According to r2SCAN meta-GGA, amorphous In–Si mixed oxide, In:Si = 14:1 in at.% (remark: a learned potential made the glass; not checked against measurements) has a fraction of Si atoms with coordination number 4 of 92 % and a fraction of Si atoms with coordination number 5 of 8 %.